Task: estimate the r2SCAN+rVV10 result for tetragonal Au3PdSb4Sr2 (space group P-4m2, No. 115).
Answer: wavelength (dip in reflectance) 570 nm and reflectance (dip in reflectance) 42 %

Task: estimate the r2SCAN result for orthorhombic Cu2LaMg5 (space group Immm, No. 71).
Answer: wavelength (dip in reflectance) 400 nm and reflectance (dip in reflectance) 55 %